Calculated properties

At the DFT-PBEsol level, adsorbed Al cluster of size n = 5 on Ti(0001) (most stable configuration found, no reaction with the surface) (remark: the same calculation in r2SCAN+rVV10 missed its lab check; a larger cell may hold a lower, longer shape; the program warned about an electronic state; the slab's magnetism may be an artefact) shows a binding energy per atom against isolated adatoms (positive if bound) of 0.29 eV, an energy to detach one atom as an isolated adatom of 0.48 eV, an energy per atom relative to the bulk metal of -0.40 eV, a binding energy per atom against free atoms (positive if bound) of 4.21 eV and an energy to split into adsorbed clusters of 3 and 2 atoms of 0.57 eV. At the ωB97M-V//ωB97X-D3(BJ) level, CO neutral loss (W(CO)5(PH3)⁻ → W(CO)4(PH3)⁻, gas phase) (remark: not checked against measurements; the ion is at best metastable) shows a dissociation energy at 0 K of 0.59 eV. At the DFT-r2SCAN level, B_Si-Al_Si in diamond cubic Si (trigonal C_3v center, charge q = -1) shows a mean distance from B to 3 Si neighbours (for the defect's B, 64-site cell, one k-point) of 2.053 Å, a bond length Al-B (at the defect, 64-site cell, one k-point) of 2.246 Å and a net spin moment of 1 μB. At the RPBE//rev-vdW-DF2 level, the CH3NCH* → CH3NC* + H* step on the Si-terminated RhSi(011) slab (MnP prototype, axes b < a < c) shows an activation barrier from the adsorbed reactant of 1.29 eV. According to HSE06 on r²SCAN geometries, a Ga atom (bonded to 4 O at 1.79 to 1.89 Å) in amorphous In-Ga-Zn oxide (In:Ga:Zn = 2:1:2) (defect-free, quenched sample 4) (remark: such values missed their lab check; a learned potential made the glass) has a quadrupole coupling C_Q of ⁷¹Ga of 14.7 MHz. At the transition-state theory on rev-vdW-DF2//r²SCAN+rVV10 level, the reaction [C2F3O2]* + HfCp(NMe2)3 → NMe2* + [C2F3O2]Hf(C5H5)(NMe2)2* (HfCp(NMe2)3 = (cyclopentadienyl)tris(dimethylamido)hafnium) at a full inhibitor layer of CF3COOH (bound by CF3COOH + OH* → C2O2F3* + H2O; 4.2 per nm²) on amorphous HfO2 with 6.7 OH/nm² (1.19 nm² supercell, gas pressure 10 Pa) (remark: not checked against measurements; an unconfirmed saddle; one patch of a glass that a learned potential made; the product can fall back, so it assumes a further step that takes 1 s; with estimated vibrations) shows a log10 of the net rate per site in s⁻¹, ignoring competing reactions (150 °C) of -18.1, a log10 of the net rate per site in s⁻¹, ignoring competing reactions (250 °C) of -18.0 and a log10 of the net rate per site in s⁻¹, ignoring competing reactions (350 °C) of -18.0. According to r²SCAN + dilute-defect thermodynamics, TiSi2 (space group #63) (Si excess of 0.2 at.%) (remark: this method missed its lab check on diffusion in compounds; a lower path may exist) has an effective activation energy at 300 °C of diffusion by the Ti vacancy, formation plus migration (along b) of 6.63 eV, an effective activation energy at 300 °C of diffusion by the divacancy, formation plus migration (along b) of 4.67 eV and an effective activation energy at 300 °C of diffusion by the Ti interstitial, formation plus migration (along b) of 9.39 eV. At the r²SCAN on HSE06 geometries level, the point defect Ir_Si in α-quartz SiO2 (charge 0, spin 3/2, about C1 symmetry, nucleus: O with 1 Si at 1.61 Å and 1 Ir at 1.84 Å, 1.84 Å from the atom with the most spin) (remark: in a test radical the isotropic part was over 25% off the all-electron value) shows an isotropic ¹⁷O hyperfine coupling a of -14.7 MHz and an axial ¹⁷O hyperfine coupling b (A∥ = a + 2b) of 7.36 MHz.